{"formula": "Zr3NbC4", "sg": "R-3m", "xc": "PBEsol with the coupling to phonons", "Sommerfeld coefficient [mJ/(mol K²)]": 7.89}
{"formula": "LiBaSb", "sg": "P6_3/mmc", "xc": "HSE06 hybrid DFT", "calculated min. direct gap [eV]": 1.45}